Within r²SCAN+rVV10 on rev-vdW-DF2 geometries, an ordered monolayer of the sulfonic acid C6H6O3S (R-SO3H → RSO3* + ½ H2, R = phenyl) on adsorbate-free Co(0001) surface (3.81 molecules per nm², 2 per cell) (remark: not checked against measurements; uncertain by about 0.2 μB) is found to have a spin moment of the ferromagnetic slab after coating minus that before of 0.3 μB per molecule.